First-principles data

formula & space group & system & theory & remark & result \\
\hline
La2H5 & No. 141 & r2SCAN-optimized geometry & DFT-PBEsol & - & ρλ along the a axis at constant λ 45.9 ×10⁻¹⁶ Ω m²; ρ₀λ product along c (constant mean free path approximation) 27.1 ×10⁻¹⁶ Ω m²; ρ_0λ from the directionally averaged conductivity in the constant-mean-free-path approximation 37.2 ×10⁻¹⁶ Ω m² \\
Ba7Al4Ge9 & No. 42 & r2SCAN-optimized geometry with lattice parameters c < a < b & hybrid DFT (HSE06) & - & ρλ along the a axis at constant λ 123 ×10⁻¹⁶ Ω m²; ρλ along the b axis at constant λ 103 ×10⁻¹⁶ Ω m²; ρ₀λ product along c (constant mean free path approximation) 33.3 ×10⁻¹⁶ Ω m²; ρ_0λ from the directionally averaged conductivity in the constant-mean-free-path approximation 62.7 ×10⁻¹⁶ Ω m² \\
Y2Al3Si2 & No. 12 & r2SCAN-relaxed structure, b < c < a & DFT-PBEsol & - & ρ_0λ from the directionally averaged conductivity in the constant-mean-free-path approximation 19.6 ×10⁻¹⁶ Ω m² \\
Rb2Au3 & No. 71 & r²SCAN geometry, a < b < c setting & r2SCAN + SOC & - & ρλ along the a axis at constant λ 24.1 ×10⁻¹⁶ Ω m²; ρλ along the b axis at constant λ 23.1 ×10⁻¹⁶ Ω m²; ρ₀λ product along c (constant mean free path approximation) 81.3 ×10⁻¹⁶ Ω m²; ρ_0λ from the directionally averaged conductivity in the constant-mean-free-path approximation 30.9 ×10⁻¹⁶ Ω m² \\
Ta3AlC2 & No. 194 & - & hybrid DFT (HSE06) & not checked against measurements; this method found a gap on its coarse mesh, which may be false & ρλ along the a axis at constant λ 80.1 ×10⁻¹⁶ Ω m²; ρ₀λ product along c (constant mean free path approximation) 106 ×10⁻¹⁶ Ω m²; orientation-averaged ρ₀λ figure of merit in the constant-mean-free-path approximation 87.1 ×10⁻¹⁶ Ω m² \\
BaSb2 & No. 11 & relaxed using the r2SCAN functional, b the shortest axis and c the longest & LAK & without dispersion, so weakly bound layers or chains may lie too far apart; its Fermi surface is small, so slight doping could change this greatly & ρ_0λ from the directionally averaged conductivity in the constant-mean-free-path approximation 550 ×10⁻¹⁶ Ω m² \\
BaAu2Sb2 & P21/m & r2SCAN structure, axes b < a < c & DFT (r2SCAN) & without dispersion, so weakly bound layers or chains may lie too far apart & ρ_0λ from the directionally averaged conductivity in the constant-mean-free-path approximation 23.6 ×10⁻¹⁶ Ω m² \\
bcc Rb & - & r2SCAN-optimized geometry & hybrid DFT (HSE06) & - & resistivity–mean free path product, constant-λ approximation 26.4 ×10⁻¹⁶ Ω m² \\
CsCl-type LuPd & No. 221 & r2SCAN-optimized geometry & r2SCAN + SOC & - & resistivity–mean free path product, constant-λ approximation 8.51 ×10⁻¹⁶ Ω m² \\
YNi2B2 & C2/c & r2SCAN structure, axes b < c < a & DFT (r2SCAN) & - & ρ_0λ from the directionally averaged conductivity in the constant-mean-free-path approximation 15.7 ×10⁻¹⁶ Ω m² \\
Hf2Ga3 & Fdd2 & r2SCAN structure, axes c < a < b & hybrid DFT (HSE06) & - & ρλ along the a axis at constant λ 23.1 ×10⁻¹⁶ Ω m²; ρλ along the b axis at constant λ 25.6 ×10⁻¹⁶ Ω m²; ρ₀λ product along c (constant mean free path approximation) 13.5 ×10⁻¹⁶ Ω m²; ρ_0λ from the directionally averaged conductivity in the constant-mean-free-path approximation 19.1 ×10⁻¹⁶ Ω m² \\
WCoP & No. 62 & relaxed using the r2SCAN functional, b the shortest axis and c the longest & LAK & - & ρλ along the a axis at constant λ 46.1 ×10⁻¹⁶ Ω m²; ρλ along the b axis at constant λ 14.8 ×10⁻¹⁶ Ω m²; ρ₀λ product along c (constant mean free path approximation) 22.9 ×10⁻¹⁶ Ω m²; ρ_0λ from the directionally averaged conductivity in the constant-mean-free-path approximation 22.6 ×10⁻¹⁶ Ω m² \\
Ag2ScAl & No. 225 & r2SCAN-optimized geometry & r2SCAN + SOC & - & resistivity–mean free path product, constant-λ approximation 14.2 ×10⁻¹⁶ Ω m² \\
Ni2Si & Pnma & r2SCAN structure, axes b < a < c & DFT (r2SCAN) & - & ρλ along the a axis at constant λ 10.6 ×10⁻¹⁶ Ω m²; ρλ along the b axis at constant λ 11.5 ×10⁻¹⁶ Ω m²; ρ₀λ product along c (constant mean free path approximation) 12.4 ×10⁻¹⁶ Ω m²; ρ_0λ from the directionally averaged conductivity in the constant-mean-free-path approximation 11.5 ×10⁻¹⁶ Ω m² \\
LaPd2Sb2 & No. 129 & r2SCAN-optimized geometry & hybrid DFT (HSE06) & - & ρλ along the a axis at constant λ 18.4 ×10⁻¹⁶ Ω m²; ρ₀λ product along c (constant mean free path approximation) 29.5 ×10⁻¹⁶ Ω m²; ρ_0λ from the directionally averaged conductivity in the constant-mean-free-path approximation 21.1 ×10⁻¹⁶ Ω m² \\
TlMo3Te3 & No. 176 & r2SCAN-optimized geometry & DFT-PBEsol & without dispersion, so weakly bound layers or chains may lie too far apart; its Fermi surface is small, so slight doping could change this greatly & ρλ along the a axis at constant λ 1940 ×10⁻¹⁶ Ω m²; ρ₀λ product along c (constant mean free path approximation) 53.6 ×10⁻¹⁶ Ω m²; ρ_0λ from the directionally averaged conductivity in the constant-mean-free-path approximation 152 ×10⁻¹⁶ Ω m² \\